First-principles data

HgZn2Ge3I12 (space group P1, triclinic) / r2SCAN meta-GGA / E_f -0.43 eV atom⁻¹
Ga4Sb3S4 (space group C2, monoclinic), NM calculation / r2SCAN+D4 / theoretical density 4.29 g cm⁻³
BaCu11 (space group I4_1/amd, tetragonal) / r2SCAN meta-GGA / bulk elastic modulus 101 GPa
SrCa3Se4 (space group R-3m) / r2SCAN+rVV10 / E_f -2.34 eV atom⁻¹
HfSnO4 (space group Pmma, orthorhombic) / r2SCAN meta-GGA / theoretical density 8.10 g cm⁻³ / energy relative to competing phases 22 meV/atom / atomisation energy per atom 6.31 eV atom⁻¹
(110)-oriented quadruple perovskite BiMn7O12 surface (space group C2/m, monoclinic) / r2SCAN meta-GGA / γ_surf 1.00 J/m2
HgTa2S4 (space group R32) / r2SCAN+rVV10 / theoretical density 7.82 g cm⁻³ / energy relative to competing phases 21 meV/atom / atomisation energy per atom 5.27 eV atom⁻¹ / DOS at E_F 0.46 per eV per atom
CaCd3(OH)S3Cl (space group Pmc2_1, orthorhombic) / HSE06+D3 / theoretical band gap 2.38 eV
Ag2MgGeS4 (space group I-4, tetragonal) / r2SCAN meta-GGA / energy separation to the next conduction band at the CBM 1.40 eV / minimum splitting between the top two valence bands near the VBM 0.15 eV / effective hole mass m_h* along the direction of smallest mass 1.95 mₑ / hole effective mass in the heaviest direction 2.24 mₑ / magnitude of the exchange splitting of the valence band edge 0.00 eV / energy separation between the highest and second-highest valence bands at the VBM k-point 0.21 eV
FeCo2BeSi2 (space group Cmmm), (010) surface / r2SCAN meta-GGA / γ_surf 2.07 J/m2
Cu15Se8 (space group P2_1, monoclinic), element: Cu, temperature: 600, vacancies: 0 / PET-MAD corrected by r2SCAN, by classical dynamics / log Cu tracer diffusivity (or upper bound) in the defect-free crystal at 600 K -5.05 log₁₀ of cm²/s / activation energy for Cu diffusion in the perfect crystal from MD with a DFT-corrected potential 0.20 eV
chalcopyrite ZnSnAs2 (space group I-42d) / r2SCAN meta-GGA / theoretical density 5.48 g cm⁻³ / energy relative to competing phases -93 meV/atom / atomisation energy per atom 2.88 eV atom⁻¹ [observed: density = 5.53 g/cm³ (chalcopyrite, pycnometric)]
cubic Laves phase SrIr2 / r2SCAN meta-GGA / theoretical density 13.73 g cm⁻³ / energy relative to competing phases 52 meV/atom / atomisation energy per atom 5.67 eV atom⁻¹ / DOS at E_F 0.63 per eV per atom
Gd6MoO12 (space group R-3, rhombohedral) / HSE06 hybrid DFT / theoretical band gap 3.49 eV
LiCa2LaSeS3 (space group Pnma) / r2SCAN meta-GGA / bulk elastic modulus 44 GPa
Cs6Li5AlAs2Te2S2 (space group Pccm) / r2SCAN+rVV10 / bulk elastic modulus 21 GPa
TcO(PO4) (space group P4/n, tetragonal) / r2SCAN meta-GGA / E_f -1.86 eV atom⁻¹
SrPbF4 (space group P4/mmm, tetragonal) / r2SCAN+rVV10 / E_f -3.43 eV atom⁻¹
Ba16Ag15Sb15PH (space group Amm2, orthorhombic) / HSEsol / theoretical band gap 0.46 eV
Ru5Al3 (space group Im-3m) / r2SCAN meta-GGA / largest atomic magnetic moment 1.48 Bohr magnetons / net magnetization 0.00 T / absolute DOS spin polarization at E_F 0.00 % / energy advantage of parallel spin alignment over the best alternative arrangement -33 meV per magnetic atom
Al8Mo11ReN24 (space group Amm2) / GGA-PBEsol / net spin moment 0.00 Bohr magnetons per atom
CsSnSe2S (space group P-1, triclinic) / r2SCAN+rVV10 / mean atomic volume 31.9 A^3/atom
Al4Si2C5 (space group P21/c) / the study of doping limits (r2SCAN, against HSE06's band edges) / p-type Fermi level limit above E_v 0.87 eV / n-type doping limit below the conduction band minimum 0.49 eV / min(n-type doping limit below CBM, p-type doping limit above VBM) 0.49 eV
Al4GeSb2Te (space group I-42m, tetragonal) / G₀W₀@r2SCAN (with r2SCAN's spin-orbit coupling added) / theoretical minimum direct band gap (G0W0+SOC) 1.65 eV / theoretical minimum direct gap minus fundamental gap from G0W0 with spin-orbit coupling 0.00 eV
Hf2CuC (space group P6_3/mmc, hexagonal) / r2SCAN meta-GGA / mean atomic volume 15.3 A^3/atom
K3Ni2TaO6 (space group C2/m, monoclinic) / r2SCAN+U (remark: the magnetic order is undecided) / net spin moment 0.33 Bohr magnetons per atom
LiGeO2F (space group P21/m) / r2SCAN+rVV10 / E-modulus 248 GPa
La4Pd2I3 (space group P-3m1, trigonal) / r2SCAN+rVV10 / net spin moment 0.00 Bohr magnetons per atom
Ba2Si2P (space group Fmmm, orthorhombic) / r2SCAN+rVV10 / E_f -0.72 eV atom⁻¹
YMnFeO4 (space group P4122) / r2SCAN meta-GGA / E_f -2.47 eV atom⁻¹
ZrNb2C3 (space group C2/m) / r2SCAN meta-GGA / mean atomic volume 11.8 A^3/atom
Sr3MoO6 (space group R-3) / r2SCAN meta-GGA / self-trapped hole (STH) level above E_v 2.22 eV / stabilisation energy of the self-trapped hole relative to the delocalised hole 0.88 eV